DFT results

With HSE06 on r2SCAN geometries, we obtain for an O atom (bonded to 1 In and 3 Zn; 2.65 Å from the defect) at interstitial H (charge -1; as a hydroxyl; nearest metals Zn at 2.3 Å, Zn at 2.4 Å, In at 2.5 Å, Zn at 2.8 Å and Zn at 3.1 Å) in non-crystalline In–Ga–Zn oxide with [In]:[Ga]:[Zn] = 1:1:2 (remark: such values missed their lab check; a learned potential made the glass; metals trap two of the electrons, and in HSE06 such forms are almost never as stable as charge +1) a ¹⁷O quadrupolar coupling constant C_Q of -2.51 MHz.
With r2SCAN+rVV10, we obtain for TiCl4 adsorbed on a full inhibitor layer of acetic acid (bound by AcOH → C2H3O2* + ½ H2; 7.6 per nm²), less one molecule per cell, on bare Ru(0001) (1.57 nm² cell) (remark: not checked against measurements) an adsorption energy for molecular (undissociated) adsorption, negative if favorable of -0.68 eV.
With LAK on r2SCAN geometries, we obtain for an In atom (bonded to 6 O; 2.82 Å from the defect) at interstitial H (charge -1; as a hydroxyl; nearest metals In at 2.6 Å, In at 2.7 Å, Ga at 2.8 Å, In at 2.8 Å and In at 3.0 Å) in amorphous In-Ga-O with In:Ga = 1:1 (remark: such values missed their lab check, which had only other elements; a learned potential made the glass; the structure isn't a minimum in HSE06; metals trap two of the electrons, and in HSE06 such forms are almost never as stable as charge +1; includes a lasting rearrangement of the glass) a ¹¹⁵In nuclear quadrupole coupling constant (C_Q) of -155 MHz.
With rev-vdW-DF2, we obtain for CH3NC adsorbed on Mo(321) a q_ads (Bader) of -1.24 e, an adsorption-induced work function shift Δφ for a surface area of 1.11 nm² per adsorbate of -0.27 eV and a wavenumber of the stiffest harmonic adsorbate mode of 3009 cm^-1.